O-enriched TiN(001)/a-ZrO₂/TiN(001) stack (+5.2 O/nm²), interface 1
functional: DFT-r2SCAN
remark: one small model of the interface
areal density of N-Zr bonds from electrode to oxide: 1.7 per nm²
mean length of N-Zr bonds from electrode to oxide: 2.61 Å
areal density of Ti-O bonds from electrode to oxide: 13.7 per nm²
mean length of Ti-O bonds from electrode to oxide: 1.88 Å